Computed values

Formula, Space group, System, Theory, Remark, Result
TaSn2S4Se2, Cm, "2D sheet, layer count 1", r2SCAN+D3(BJ), -, vacuum work function 5.53 eV
BiNiF6, R-3, "Zn incorporated on the Ni sublattice (ZnNi), on 1 of 4 sublattice sites", r2SCAN+rVV10, -, DOS near E_F (about ±0.4 eV) 0.186 states/eV per atom
In3Bi3Te2Se4, P1, -, MACE-MPA-0 (machine-learned potential), -, cell volume per atom 32.5 A^3/atom
Al7P4Sb3, R3, -, PET-MAD-S 1.6 (machine-learned potential), -, G_VRH 37.74 GPa; E_VRH 94.89 GPa; elastic tensor component C11 122.0 GPa; elastic tensor component C12 40.07 GPa; elastic tensor component C13 32.56 GPa; elastic tensor component C33 131.6 GPa
(1 0 0) ordered TlBr0.8I0.2 surface, C2/m, 20.3 Å thick film, DFT-PBEsol, -, ionisation energy 5.17 eV
(1 1 0) ZrIrCoZn surface, F-43m, 10.8 Å thick film, DFT (r2SCAN), -, specific surface energy 2.14 J/m^2
ZrTi3Co2Ge2, Pm, -, PET-OMat-S (machine-learned potential), -, Θ_D (elastic) 421.5 K
Cu3TaSSe3, R3m, -, PET-OMat-S+D3(BJ) (machine-learned potential), -, "elastic tensor component C44 29.01 GPa; polycrystalline Poisson's ratio ν (Hill average) 0.254; longitudinal sound velocity v_l (polycrystalline) 3.490 km/s; speed of sound (shear waves, polycrystal) 2.003 km/s; Θ_D (elastic) 239.9 K"
(1 0 0) Mo4Cr3 surface, I4/mmm, 6.0 Å thick film, DFT (LDA), -, vacuum work function 4.27 eV
(1 0 0) Sr2TaO4 surface, I4/mmm, 10.0 Å thick film, DFT (r2SCAN), -, computed bandgap energy 0.00 eV
Li4SrAs2, R-3m, "Si incorporated on the As sublattice (SiAs), on 1 of 14 sublattice sites", PET-OMat-S+D3(BJ) (machine-learned potential), -, ΔE_sub 2.46 eV
ThFe2Ge2, I4/mmm, "In incorporated on the Ge sublattice (InGe), on 1 of 10 sublattice sites", PET-MAD-S 1.6 (machine-learned potential), -, ΔE_sub 2.05 eV
Ti4InGeN2, P-6m2, -, PET-OMAD-S (machine-learned potential), without LO-TO splitting, highest-frequency Γ mode without LO–TO splitting 599 1/cm
BaSrIr2O6, P3m1, -, DFT (r2SCAN), -, computed bandgap energy 0.00 eV
ordered Cd0.8Hg0.2Te, I-4m2, -, DFT-PBEsol, -, electron effective mass m* 0.03 mₑ
Fe3AlGe, R-3m, "(10-11) surface, 4.2 Å film", DFT (r2SCAN), doubtful, specific surface energy 1.71 J/m^2